Calculated properties

At the PET-OMat-S (machine-learned potential) level, orthorhombic Mg-Bi compound MgBi2 (Cmcm) shows an energy of formation of -0.03 eV per atom.
According to r2SCAN meta-GGA, trigonal PbSiCSn (P3m1) (remark: doubtful: it includes the strain energy of another functional's geometry) has an energy of formation of 0.65 eV per atom.
According to PBEsol+D3(BJ), rhombohedral MgSiCSe (R3m) (remark: doubtful: it includes the strain energy of another functional's geometry) has an energy of formation of 0.20 eV per atom.
According to DFT (PBEsol), ZrSi2CGe2 (P3m1) has an energy of formation of 0.12 eV per atom.
At the PBE+U level, skutterudite GdRu4P12 shows an energy of formation of -0.66 eV per atom.
At the PET-OMAD-S (machine-learned potential) level, a two-dimensional structure of BiSbS3 shows an energy of formation of -0.31 eV per atom.
At the DFT (PBE) level, hexagonal cobalt monosilicide (CoSi) (P6_3/mmc) shows an energy of formation of 0.17 eV per atom. In experiments on CoSi (P213), the formation enthalpy is -100 kJ/mol (298 K).
According to DFT-LDA, CdZn3S4 (P3m1) has an energy of formation of -0.85 eV per atom.
At the DFT (PBEsol) level, tetragonal strontium gallium titanium oxide SrGa2TiO6 (P4/mmm) shows an energy of formation of -1.97 eV per atom.
According to MS2, rhombohedral lanthanum ruthenium titanium oxide La2RuTiO6 (R-3) (remark: doubtful: it includes the strain energy of another functional's geometry) has an energy of formation of -3.02 eV per atom.
According to r2SCAN meta-GGA, orthorhombic Nb-Li compound NbLi (Pmma) has an energy of formation of 0.49 eV per atom.
At the MS2 level, tetragonal copper silver bromide CuAgBr2 (P-4m2) shows an energy of formation of -0.21 eV per atom.
At the optB88-vdW level, tetragonal Zr-Ag compound ZrAg (P4/mmm) (remark: doubtful: it includes the strain energy of another functional's geometry) shows an energy of formation of -0.05 eV per atom.
According to DFT-LDA, monoclinic Mo3Co3SnGeSi2 (Pm) (remark: doubtful: it includes the strain energy of another functional's geometry) has an energy of formation of -0.15 eV per atom.
At the PET-OMAD-S+D3(BJ) (machine-learned potential) level, trigonal ordered In0.75Ga0.25S (P3m1) shows an energy of formation of -0.60 eV per atom.
At the PET-OMat-S (machine-learned potential) level, rhombohedral GeSb2S4 (R-3m) (remark: doubtful: it includes the strain energy of another functional's geometry) shows an energy of formation of -0.01 eV per atom.
At the rSCAN level, PdPtGeSi (Pmn21) (remark: doubtful: it includes the strain energy of another functional's geometry) shows an energy of formation of -0.50 eV per atom.
At the PBE+U level, monoclinic KCr3As5O19 (Cm) shows an energy of formation of -1.76 eV per atom.
According to DFT (PBE), SbInSe2Te (R3m) (remark: doubtful: it includes the strain energy of another functional's geometry) has an energy of formation of -0.27 eV per atom.
At the optB88-vdW level, trigonal WReS3Se (P3m1) (remark: doubtful: it includes the strain energy of another functional's geometry) shows an energy of formation of -0.57 eV per atom.
According to DFT (PBEsol), rhombohedral In2NP (R-3m) has an energy of formation of 0.21 eV per atom.
At the MACE-MPA-0 (machine-learned potential) level, trigonal Ni-Cu-Sn compound NiCuSn2 (P3m1) shows an energy of formation of -0.14 eV per atom.
At the PET-OMAD-S (machine-learned potential) level, hexagonal Ag-In-Sn compound Ag9InSn2 (P-6m2) shows an energy of formation of 0.07 eV per atom.
According to rev-vdW-DF2, rhombohedral titanium carbide Ti8C5 (R-3m) (remark: doubtful: it includes the strain energy of another functional's geometry) has an energy of formation of -0.81 eV per atom.
At the DFT (PBEsol) level, MgCd2ZnTe4 (P3m1) shows an energy of formation of -0.48 eV per atom.
At the PET-OMat-S (machine-learned potential) level, rhombohedral chromium(III) selenide (R-3) shows an energy of formation of -0.52 eV per atom. In the lab, Cr2Se3 (phase not stated) shows a formation enthalpy of -268 kJ/mol (derived from transport rate data, chemical transport rates).
According to DFT-LDA, FeRuNi2 (Fm-3m) (remark: not the ground state; doubtful) has an energy of formation of 0.28 eV per atom.
At the MACE-MPA-0 (machine-learned potential) level, tetragonal Rh-Al compound RhAl4 (I4/m) shows an energy of formation of -0.42 eV per atom.
According to revTPSS, rhombohedral yttrium aluminum selenide YAlSe3 (R-3c) (remark: doubtful: it includes the strain energy of another functional's geometry) has an energy of formation of -1.27 eV per atom.
At the DFT (PBEsol) level, trigonal Ga3P2Sb (P3m1) shows an energy of formation of -0.24 eV per atom.
According to DFT (PBE), orthorhombic barium strontium zirconium oxide Ba2SrZr3O9 (Cmmm) (remark: doubtful: it includes the strain energy of another functional's geometry) has an energy of formation of -3.26 eV per atom.
At the DFT (PBE) level, rhombohedral potassium yttrium tetrafluoride (KYF4) (R-3m) shows an energy of formation of -3.71 eV per atom.